According to r²SCAN+rVV10, the reaction Cl* + MoOCl4 → MoOCl5* (bound by one of its O in the place of that Cl) on (-111) facet of monoclinic HfO₂ bearing 2.3 terminal and 6.9 bridging chlorine atoms per square nanometer (1.31 nm² cell) (remark: includes the strain of a crowded layer) has a transition-state Bader charge of the reacting Hf atom of 2.69 e, a transition-state Bader charge of the reacting Cl atom of -0.63 e, a transition-state Bader charge of the reacting Mo atom of 2.40 e and a transition-state Bader charge of the reacting O atom of -0.82 e.